Computed values

r2SCAN predicts that the 197Au Mössbauer spectrum of AgAuTa₂S₄ (space group P-3m1, trigonal) has an electric quadrupole splitting at the gold nucleus of -4.13 mm/s, a V_zz(Au) of -38.9 ×10²¹ V/m² and a (V_xx − V_yy)/V_zz at the Au site of 0.00. r2SCAN predicts that the 193Ir Mössbauer spectrum of Mg₂IrPd (space group P4/mmm, tetragonal) has an electric quadrupole splitting at the iridium nucleus of 1.06 mm/s, a V_zz(Ir) of 6.89 ×10²¹ V/m² and a (V_xx − V_yy)/V_zz at the Ir site of 0.00. r2SCAN gives the 197Au Mössbauer spectrum of Au₂ZnGa₈ (space group C2/m, monoclinic) an electric quadrupole splitting at the gold nucleus of 1.90 mm/s, a V_zz(Au) of 15.7 ×10²¹ V/m² and a (V_xx − V_yy)/V_zz at the Au site of 0.96. r2SCAN predicts that the 193Ir Mössbauer spectrum of Ca₂IrZn₆ (space group P-3m1, trigonal) has an electric quadrupole splitting at the iridium nucleus of -0.12 mm/s, a V_zz(Ir) of -0.80 ×10²¹ V/m² and a (V_xx − V_yy)/V_zz at the Ir site of 0.00. r2SCAN predicts that the 197Au Mössbauer spectrum of SrAuSn (space group C2/m, monoclinic) has an electric quadrupole splitting at the gold nucleus of 1.79 mm/s, a V_zz(Au) of 16.6 ×10²¹ V/m² and a (V_xx − V_yy)/V_zz at the Au site of 0.32. r2SCAN predicts that the 197Au Mössbauer spectrum of SrAu₄Cd₂ (space group I4/mmm, tetragonal) has an electric quadrupole splitting at the gold nucleus of 1.32 mm/s, a V_zz(Au) of 11.1 ×10²¹ V/m² and a (V_xx − V_yy)/V_zz at the Au site of 0.88. r2SCAN predicts that the 193Ir Mössbauer spectrum of Y₃Mg₃IrCuAg (space group P-6, hexagonal) has an electric quadrupole splitting at the iridium nucleus of 4.55 mm/s, a V_zz(Ir) of 29.5 ×10²¹ V/m² and a (V_xx − V_yy)/V_zz at the Ir site of 0.00. r2SCAN gives the 193Ir Mössbauer spectrum of Ti5Ni4Ir (space group P4/mmm) an electric quadrupole splitting at the iridium nucleus of -0.97 mm/s, a V_zz(Ir) of -6.28 ×10²¹ V/m² and a (V_xx − V_yy)/V_zz at the Ir site of 0.00. r2SCAN predicts that the 193Ir Mössbauer spectrum of Sr₄Ir₂In₃ (space group C2/m, monoclinic) has an electric quadrupole splitting at the iridium nucleus of 2.91 mm/s, a V_zz(Ir) of 17.4 ×10²¹ V/m² and a (V_xx − V_yy)/V_zz at the Ir site of 0.72. r2SCAN gives the 197Au Mössbauer spectrum of Ca₄Pd₇Au₆ (space group Im-3m, cubic) an electric quadrupole splitting at the gold nucleus of -2.05 mm/s, a V_zz(Au) of -19.3 ×10²¹ V/m² and a (V_xx − V_yy)/V_zz at the Au site of 0.00. r2SCAN gives the 197Au Mössbauer spectrum of TbAu₂Si₂ (space group I4/mmm, tetragonal) an electric quadrupole splitting at the gold nucleus of -1.28 mm/s, a V_zz(Au) of -12.1 ×10²¹ V/m² and a (V_xx − V_yy)/V_zz at the Au site of 0.00. r2SCAN+rVV10 predicts that the 193Ir Mössbauer spectrum of IrV₂Se₆ (space group P-1, triclinic) has an electric quadrupole splitting at the iridium nucleus of 1.31 mm/s, a V_zz(Ir) of 7.61 ×10²¹ V/m² and a (V_xx − V_yy)/V_zz at the Ir site of 0.85. r2SCAN predicts that the 193Ir Mössbauer spectrum of Sc₂IrAu (space group P4/mmm, tetragonal) has an electric quadrupole splitting at the iridium nucleus of 0.17 mm/s, a V_zz(Ir) of 1.09 ×10²¹ V/m² and a (V_xx − V_yy)/V_zz at the Ir site of 0.36. r2SCAN predicts that the 193Ir Mössbauer spectrum of MgIrIn (space group P4₂/mmc, tetragonal) has an electric quadrupole splitting at the iridium nucleus of -3.35 mm/s, a V_zz(Ir) of -21.7 ×10²¹ V/m² and a (V_xx − V_yy)/V_zz at the Ir site of 0.00. r2SCAN predicts that the 197Au Mössbauer spectrum of La₃Au₂Ga₉ (space group Immm, orthorhombic) has an electric quadrupole splitting at the gold nucleus of 0.12 mm/s, a V_zz(Au) of 1.16 ×10²¹ V/m² and a (V_xx − V_yy)/V_zz at the Au site of 0.21. r2SCAN predicts that the 193Ir Mössbauer spectrum of SrRhIr₂Ga₄ (space group R-3m, rhombohedral) has an electric quadrupole splitting at the iridium nucleus of 0.09 mm/s. r2SCAN predicts that the 197Au Mössbauer spectrum of Pd₈AuGa₂ (space group Immm, orthorhombic) has an electric quadrupole splitting at the gold nucleus of 0.41 mm/s, a V_zz(Au) of 3.64 ×10²¹ V/m² and a (V_xx − V_yy)/V_zz at the Au site of 0.57. r2SCAN predicts that the 193Ir Mössbauer spectrum of IrIn₂Ga (space group I4₁/amd, tetragonal) has an electric quadrupole splitting at the iridium nucleus of -1.20 mm/s, a V_zz(Ir) of -7.78 ×10²¹ V/m² and a (V_xx − V_yy)/V_zz at the Ir site of 0.00. r2SCAN predicts that the 193Ir Mössbauer spectrum of ZrIr₄Sn₆ (space group I-42m, tetragonal) has an electric quadrupole splitting at the iridium nucleus of -0.86 mm/s, a V_zz(Ir) of -5.49 ×10²¹ V/m² and a (V_xx − V_yy)/V_zz at the Ir site of 0.25. r2SCAN predicts that the 197Au Mössbauer spectrum of Pt₄Cu₇Au (space group P-3m1, trigonal) has an electric quadrupole splitting at the gold nucleus of 1.00 mm/s, a V_zz(Au) of 9.40 ×10²¹ V/m² and a (V_xx − V_yy)/V_zz at the Au site of 0.00. r2SCAN+rVV10 predicts that the 197Au Mössbauer spectrum of RbFe₂AuI₈ (space group C2/m, monoclinic) has an electric quadrupole splitting at the gold nucleus of -1.74 mm/s, a V_zz(Au) of -16.0 ×10²¹ V/m² and a (V_xx − V_yy)/V_zz at the Au site of 0.41. r2SCAN gives the 197Au Mössbauer spectrum of Ba₃Au₂Al₄ (space group C2/m, monoclinic) an electric quadrupole splitting at the gold nucleus of -1.89 mm/s, a V_zz(Au) of -16.3 ×10²¹ V/m² and a (V_xx − V_yy)/V_zz at the Au site of 0.75. r2SCAN predicts that the 197Au Mössbauer spectrum of Pt4Cu15Au (space group P4/mmm) has an electric quadrupole splitting at the gold nucleus of -0.02 mm/s. r2SCAN predicts that the 193Ir Mössbauer spectrum of Hf₄Fe₃Ir (space group Pmmm, orthorhombic) has an electric quadrupole splitting at the iridium nucleus of 2.59 mm/s, a V_zz(Ir) of 16.4 ×10²¹ V/m² and a (V_xx − V_yy)/V_zz at the Ir site of 0.37.